We ran ωB97X-D3(BJ) on gaseous PhCHO⁻ (doublet, anion of: benzaldehyde) and found that its Hirshfeld atomic charge of O is -0.42 e, its minimum Hirshfeld group charge q(CH) is -0.13 e, its most positive Hirshfeld charge on a single CH group is -0.04 e, its Hirshfeld net atomic charge of the C with no bonded H neighbors is -0.11 e, its Hirshfeld ρ<sub>s</sub>(O) is 0.23 and its minimum Hirshfeld spin population on a single CH group is -0.02.
We ran ωB97X-D3(BJ) on gaseous CH2CHO⁺ (singlet, rearranged, cation of: vinoxy radical) and found that its Hirshfeld atomic charge of O is 0.06 e.